Computed values

We ran r2SCAN+U shifted to the HSE06 gap on trigonal CsKMoF6 (P-31c) and found that its long-wavelength index of refraction is 1.45, its electronic contribution to the dielectric constant is 2.09, its optical constant n at 589 nm is 1.46, its birefringence in the long-wavelength limit is 0.010, its Δn(589 nm) is 0.010 and its direct-transition absorption onset at α = 1 × 10⁴ cm⁻¹ is 5.83 eV.
When monoclinic KRhF4 (C2/c) is calculated with r2SCAN shifted to the HSE06 gap, the long-wavelength index of refraction is 1.72, the electronic contribution to the dielectric constant is 2.95, the optical constant n at 589 nm is 1.77, the birefringence in the long-wavelength limit is 0.074, the Δn(589 nm) is 0.121 and the νd is 15.